Formula  Space group  Functional  Computed band gap [eV]
ThOs2B2  Fddd  r2SCAN  0.00